| crystal | space group | system | functional | remark | result |
|---|---|---|---|---|---|
| Cu2SnSTe2 | Cmc21 | - | r2SCAN meta-GGA | - | density 5.762 g/cm³; mean distance to the nearest neighbour 2.419 Å; lattice constant a 12.54 Å; lattice constant b 7.138 Å; lattice constant c 6.864 Å; mean distance from Te to its 4 nearest neighbours 2.630 Å |
| Mn2CoGe | F-43m | (001)-plane biaxial strain: -3% | r2SCAN meta-GGA | doubtful: two programs disagree under PBEsol; without LO-TO splitting | highest zone-center phonon frequency 286 cm-1 |
| ScMn2Si2 | I4/mmm | - | GGA-PBEsol | - | lattice constant a 3.727 Å; lattice constant c 10.16 Å; density 4.964 g/cm³; mean distance to the nearest neighbour 2.426 Å |
| TlGeSbI6 | P312 | - | WC | - | volume 41.4 Å³/atom |
| Nb4Mo3Pt | Pmmm | - | GAM | - | density of states within about 0.2 eV of the Fermi level 0.768 states/eV per atom |
| Ca2Rh3Co | R-3m | - | GGA-PBEsol | - | net magnetic moment 0.26 μB/atom |
| MoAu6Zn | P4/mmm | - | r2SCAN meta-GGA | without LO-TO splitting | highest zone-center phonon frequency 158 cm-1 |
| LaPdGeP | P4/nmm | - | r2SCAN+D3(BJ)-ATM | - | volume 21.2 Å³/atom |
| TiHfTaGe6 | P2 | - | r2SCAN meta-GGA | - | density of states within about 0.4 eV of the Fermi level 0.302 states/eV per atom; highest zone-centre vibration of the computed cell 275.5 cm⁻¹; energy of mixing from TiTa2Ge6 and TiHf2Ge6 in the C222 structure -4.848 meV/atom |
| CsRbLa2O4 | P-6m2 | - | r2SCAN meta-GGA | - | computed smallest direct gap 3.570 eV |
| Mg2GaSbN4 | Pmn21 | - | r2SCAN meta-GGA | - | mean electron effective mass 0.19 m_e |
| Zr2CuPdAl2 | C2/m | - | PBEsol+DMFT | - | largest lasting moment of a d shell in the paramagnet 0.000 μB; largest instantaneous moment of a d shell 0.767 μB; mass enhancement of the quasiparticles 1.003 |
| MgCd3Se4 | C2/m | - | r2SCAN meta-GGA | without LO-TO splitting | highest zone-center phonon frequency 220 cm-1 |
| Ca2Al4SeS7 | Pm | - | DFT-LDA | - | mean electron effective mass 0.87 m_e |
| LaGa6Si | P4/mmm | - | GGA-PBEsol | doubtful | density of states within about 0.2 eV of the Fermi level 0.388 states/eV per atom |
| Sr2YInAg2Se6 | Cm | - | AM05 | doubtful: it includes the strain energy of another functional's geometry | formation energy -1.26 eV/atom |